DFT results

We ran r2SCAN on CaNi4Ge6 in I-42m and found that its single-crystal elastic constant C11 is 179 GPa, its single-crystal elastic constant C12 is 79.2 GPa, its single-crystal elastic constant C13 is 74.5 GPa, its single-crystal elastic constant C33 is 201 GPa, its single-crystal elastic constant C44 is 49.9 GPa and its single-crystal elastic constant C66 is 25.6 GPa.
We ran r²SCAN+rVV10 on Ba2MgSb2 in Cmc21 and found that its single-crystal elastic constant C11 is 67.7 GPa, its single-crystal elastic constant C12 is 21.7 GPa, its single-crystal elastic constant C13 is 23.5 GPa, its single-crystal elastic constant C22 is 51.6 GPa, its single-crystal elastic constant C23 is 23.3 GPa and its single-crystal elastic constant C33 is 41.6 GPa.
When Ba3Au4In7 in C2/m is calculated with r2SCAN, the single-crystal elastic constant C11 is 81.7 GPa, the single-crystal elastic constant C12 is 35.4 GPa, the single-crystal elastic constant C13 is 33.1 GPa, the single-crystal elastic constant C22 is 80.5 GPa, the single-crystal elastic constant C23 is 45.7 GPa and the single-crystal elastic constant C33 is 74.1 GPa.
When InAlS2 in C2/m is calculated with r²SCAN+rVV10, the single-crystal elastic constant C11 is 41.0 GPa, the single-crystal elastic constant C12 is 20.4 GPa, the single-crystal elastic constant C13 is 10.5 GPa, the single-crystal elastic constant C22 is 102 GPa, the single-crystal elastic constant C23 is 14.4 GPa and the single-crystal elastic constant C33 is 78.2 GPa.
When AgBiP2S6 in P-1 is calculated with r²SCAN+rVV10, the single-crystal elastic constant C11 is 78.4 GPa, the single-crystal elastic constant C12 is 14.7 GPa, the single-crystal elastic constant C13 is 20.0 GPa, the single-crystal elastic constant C22 is 48.3 GPa, the single-crystal elastic constant C23 is 18.1 GPa and the single-crystal elastic constant C33 is 51.6 GPa.
We ran r2SCAN on Ta4BTe5 in C2/m and found that its single-crystal elastic constant C46 is -4.4 GPa.
We ran r2SCAN on Sb2(HPO3)3 in P-1 and found that its single-crystal elastic constant C24 is 10.6 GPa, its single-crystal elastic constant C25 is 3.6 GPa, its single-crystal elastic constant C26 is -3.3 GPa, its single-crystal elastic constant C34 is 2.0 GPa, its single-crystal elastic constant C35 is 11.4 GPa and its single-crystal elastic constant C36 is -3.5 GPa.
We ran r2SCAN on YSc2Ni in Pnma and found that its single-crystal elastic constant C44 is 20.5 GPa, its single-crystal elastic constant C55 is 32.5 GPa and its single-crystal elastic constant C66 is 27.0 GPa.
We ran r2SCAN on BaAgSF in P4/nmm and found that its single-crystal elastic constant C11 is 105 GPa, its single-crystal elastic constant C12 is 31.9 GPa, its single-crystal elastic constant C13 is 44.8 GPa, its single-crystal elastic constant C33 is 73.4 GPa, its single-crystal elastic constant C44 is 32.1 GPa and its single-crystal elastic constant C66 is 21.0 GPa.
When Ba2AuO3 in Cmcm is calculated with r2SCAN, the single-crystal elastic constant C11 is 208 GPa, the single-crystal elastic constant C12 is 62.6 GPa, the single-crystal elastic constant C13 is 57.4 GPa, the single-crystal elastic constant C22 is 97.9 GPa, the single-crystal elastic constant C23 is 50.7 GPa and the single-crystal elastic constant C33 is 97.4 GPa.
We ran r2SCAN on Ti3NiRh2GaAl2 in Amm2 and found that its single-crystal elastic constant C11 is 246 GPa, its single-crystal elastic constant C12 is 118 GPa, its single-crystal elastic constant C13 is 112 GPa, its single-crystal elastic constant C22 is 284 GPa, its single-crystal elastic constant C23 is 136 GPa and its single-crystal elastic constant C33 is 282 GPa.
We ran r2SCAN on Hf2ON2 in P1 and found that its single-crystal elastic constant C11 is 378 GPa, its single-crystal elastic constant C12 is 150 GPa, its single-crystal elastic constant C13 is 151 GPa, its single-crystal elastic constant C22 is 374 GPa, its single-crystal elastic constant C23 is 151 GPa and its single-crystal elastic constant C33 is 373 GPa.